Computed values

Q: What does revTPSS give for InAlPAs (space group P3m1)?
A: The theoretical smallest direct gap is 0.980 eV.